Simulation summary

Formula & Symmetry & Case & Method & Remark & Result \\
\hline
Pt (platinum) & No. 225 & free-standing (111) nanofilm (thickness 2.94 nm), 13 atomic layers & RPBE on rescaled PBEsol geometries & - & Fermi-level DOS per atom 2.31 states/(eV atom) \\
TaP (tantalum phosphide) & No. 109 & free-standing (112) nanofilm (thickness 1.74 nm), 16 atomic layers, unlike faces with the top one Ta-terminated & PBEsol on rescaled r2SCAN geometries & functionals differ widely on its moments & Fermi-level DOS per atom 0.361 states/(eV atom) \\
PtAl & No. 198 & Pt randomly substituted for Al, 6.2 per 100 lattice sites, or 12% of the Al sites & DFT (PBEsol) & - & Fermi-level DOS per atom 0.35 states/(eV atom) \\
TaAs (tantalum arsenide) & No. 109 & freestanding NW (wire axis ∥ [110], D = 0.6 nm), 8 atoms per repeat, as Ta4As4 & RPBE on rescaled r2SCAN geometries & partly reconstructed from the ideal cut & Fermi-level DOS per atom 0.339 states/(eV atom) \\
TiSi2 & Fddd & free-standing 1.07 nm thick (001) film, with a the shortest axis and c the longest, 5 atomic layers, with 5.1 O atoms/nm² adsorbed in an ordered layer on the top face & r2SCAN meta-GGA & - & DOS at E$_F$ per conductor atom 0.425 states/(eV atom) \\
TaN & Fm-3m & randomly placed O atoms on N sites, 2.9 per 100 lattice sites, or 6% of the N sites & r2SCAN on PBEsol geometries & the perfect host distorts too & Fermi-level DOS per atom 0.32 states/(eV atom) \\
NiAl & Pm-3m & free-standing 1.07 nm thick (111) film, 13 atomic layers, both faces Al-terminated, with 7.1 O atoms/nm² adsorbed in an ordered layer on the top face & r2SCAN meta-GGA & - & DOS at E$_F$ per conductor atom 0.250 states/(eV atom) \\
amorphous phase of W$_2$N & - & melt-quenched & DFT (PBEsol) & a learned potential made the glass & DOS(E$_F$) 0.50 states/(eV atom); energy above the I41/amd crystal 0.193 eV/atom \\
Mo$_3$Al & No. 223 & free-standing (100) nanofilm (thickness 0.93 nm), 7 atomic layers, both faces Al/Mo-terminated & PBEsol on rescaled r2SCAN geometries & - & Fermi-level DOS per atom 0.751 states/(eV atom) \\
RuAl (ruthenium aluminide) & No. 221 & free-standing (110) nanofilm (thickness 0.63 nm), 3 atomic layers & r2SCAN meta-GGA & - & Fermi-level DOS per atom 0.775 states/(eV atom) \\
CoSi$_2$ (cobalt disilicide) & No. 225 & free-standing (111) nanofilm (thickness 1.12 nm), 11 atomic layers, both faces Si-terminated and cut 1.53 Å above the next Si layer & r2SCAN meta-GGA & - & Fermi-level DOS per atom 0.396 states/(eV atom) \\
amorphous phase of Ti$_{80}$Si$_{20}$ & - & melt-quenched & r2SCAN on PBEsol geometries & a learned potential made the glass & DOS(E$_F$) 1.0 states/(eV atom) \\
PtSi & Pnma & free-standing 0.74 nm diameter [100] nanowire, 16 atoms per repeat, as Pt8Si8 & RPBE on rescaled r2SCAN geometries & partly reconstructed from the ideal cut & broadened density of states at the Fermi level (E$_F$ in the band gap) 0.330 states/(eV atom) \\
CuAl2 & I4/mcm & randomly placed Al vacancies, 2.9 per 100 lattice sites, or 4% of the Al sites & DFT (PBEsol) & - & Fermi-level DOS per atom 0.37 states/(eV atom) \\
NiSi (nickel monosilicide) & No. 62 & C randomly substituted for Si, 3.1 per 100 lattice sites, or 6% of the Si sites & LDA on PBEsol geometries & - & Fermi-level DOS per atom 0.28 states/(eV atom) \\
Ag (silver) & No. 225 & free-standing (110) nanofilm (thickness 1.74 nm), 12 atomic layers & RPBE on rescaled r2SCAN geometries & - & Fermi-level DOS per atom 0.302 states/(eV atom) \\